Simulation summary

[r²SCAN+rVV10] RbScSe4 (P4/nbm): effective hole mass parallel to the ab plane = 0.30 m₀